With RPBE//rev-vdW-DF2, we obtain for the reaction SiH2Cl2* → SiH2Cl* + Cl* on Ni/Si-terminated NiSi(111) precovered with 2.6 PF3 per nm² (1.16 nm² cell) (remark: the saddle is mainly another motion than the bond's breaking) an activation barrier for the back reaction starting from separately adsorbed products of 1.93 eV and a TS energy vs. gas-phase reactant of 1.36 eV.

Calculations on the reaction SiHCl₃* → SiHCl₂* + Cl* on Si-terminated tetragonal WSi₂(112) precovered with 4.8 CH₃ per nm² (in-plane cell area 1.24 nm²) with rev-vdW-DF2 (remark: this method missed its lab check on clean surfaces' barriers; the surface itself rearranges; the layer rearranges into a higher form than its reference, and a lower one may exist; the barrier may be too high, as the path starts above the reactants' lowest state) yield an activation barrier for the back reaction starting from separately adsorbed products of 1.35 eV.

With r2SCAN+rVV10//rev-vdW-DF2, we obtain for N₂O* → N₂* + O* on Mo(110) precovered with 10.7 CO/nm² (in-plane cell area 1.12 nm²) (remark: the same calculation in rev-vdW-DF2 missed its lab check on clean surfaces' barriers; the layer rearranges into a higher form than its reference, and a lower one may exist) an activation barrier for the back reaction starting from separately adsorbed products of 3.02 eV.

With optB88-vdW//rev-vdW-DF2, we obtain for the reaction SiH3Cl* → SiH3* + Cl* on Si-terminated TaSi2(10-12) precovered with 7.9 Br per nm² (1.53 nm² cell) (remark: the same calculation in rev-vdW-DF2 missed its lab check on clean surfaces' barriers; the surface itself rearranges; the layer rearranges into a lower form than its reference; an adsorbed state may be short-lived; the layer has a lower arrangement that the search missed; the layer rearranges into a higher form than its reference, and a lower one may exist; may include a further rebuilding of the surface) an activation barrier for the back reaction starting from separately adsorbed products of 0.94 eV.

Calculations on HCOOH* → CHOH* + O* on Ru(101̄5) precovered with 5.9 C₂H₅/nm² (in-plane cell area 1.35 nm²) with optB88-vdW//rev-vdW-DF2 (remark: the same calculation in rev-vdW-DF2 missed its lab check on clean surfaces' barriers; the layer rearranges into a higher form than its reference, and a lower one may exist; the layer rearranges into a lower form than its reference; the layer has a lower arrangement that the search missed; the search may have missed a lower arrangement of the layer) yield an activation barrier for the back reaction starting from separately adsorbed products of 1.66 eV.

With RPBE//rev-vdW-DF2, we obtain for H loss from Si₂H₆* to give SiH₃SiH₂* and H* on the Si-terminated (101̄2) facet of NbSi₂ already carrying 6.5 Br adatoms per nm² (in-plane cell area 1.53 nm²) (remark: the surface itself rearranges; the layer rearranges into a higher form than its reference, and a lower one may exist; an adsorbed state may be short-lived; the saddle has no imaginary mode on a rigid slab; DFT didn't follow the whole path) an activation barrier for the back reaction starting from separately adsorbed products of 0.86 eV.

With optB88-vdW//rev-vdW-DF2, we obtain for CH₃CH₂OH* → CH₃CH₂O* + H* on Ir(111) precovered with 2.9 CH₂CHCH₂/nm² (in-plane cell area 1.03 nm²) (remark: the same calculation in rev-vdW-DF2 missed its lab check on clean surfaces' barriers; the layer rearranges into a higher form than its reference, and a lower one may exist) an activation barrier for the back reaction starting from separately adsorbed products of 0.64 eV.

Calculations on the reaction AlH(CH3)2* → Al(CH3)2* + H* on Al/Ni-terminated NiAl(110) precovered with 2.4 dmap per nm² (1.64 nm² cell, dmap: 1-dimethylamino-2-propoxide) with rev-vdW-DF2 (remark: this method missed its lab check on clean surfaces' barriers; the layer rearranges into a higher form than its reference, and a lower one may exist; the layer rearranges into a lower form than its reference; the layer has a lower arrangement that the search missed; only an estimate, as no saddle converged; the top lies below the separated reactants or products) yield an activation barrier for the back reaction starting from separately adsorbed products of -0.02 eV.

With RPBE//rev-vdW-DF2, we obtain for the reaction SiH3CH3* → CH3* + SiH3* on Si-terminated IrSi(011) (axes b < a < c) precovered with 4.4 PF3 per nm² (in-plane cell area 1.57 nm²) (remark: an adsorbed state may be short-lived) an activation barrier for the back reaction starting from separately adsorbed products of 2.36 eV.

With rev-vdW-DF2, we obtain for the AlH(CH₃)₂* → AlH(CH₃)* + CH₃* step on Al-terminated RuAl(100) already holding 1.9 PF₃* per nm² (in-plane cell area 1.07 nm²) (remark: this method missed its lab check on clean surfaces' barriers) an activation barrier for the back reaction starting from separately adsorbed products of 0.34 eV, a TS energy vs. gas-phase reactant of -1.35 eV and a TS energy shift, covered minus clean surface, gas-referenced of -0.03 eV.

With RPBE//rev-vdW-DF2, we obtain for dissociation of adsorbed Si₂H₆ into 2 SiH₃* on Co/Si-terminated CoSi(100) precovered with 3.4 CO nm⁻² (in-plane cell area 1.17 nm²) an activation barrier for the back reaction starting from separately adsorbed products of 0.88 eV and a TS energy vs. gas-phase reactant of -0.65 eV.

Calculations on SiH₄(ads) → SiH₃(ads) + H(ads) on Ni-terminated δ-Ni₂Si(100) (axes b < a < c), Si-precovered at 13.4 nm⁻² (in-plane cell area 1.05 nm²) with RPBE//rev-vdW-DF2 (remark: the surface itself rearranges) yield an activation barrier for the back reaction starting from separately adsorbed products of 2.03 eV and a TS energy vs. gas-phase reactant of 0.83 eV.

Calculations on the reaction Si2H6* → SiH3SiH2* + H* on Si-terminated NiSi2(111) precovered with 1.7 PF3 per nm² (1.15 nm² cell) with optB88-vdW//rev-vdW-DF2 (remark: the same calculation in rev-vdW-DF2 missed its lab check on clean surfaces' barriers; an adsorbed state may be short-lived) yield an activation barrier for the back reaction starting from separately adsorbed products of 1.43 eV.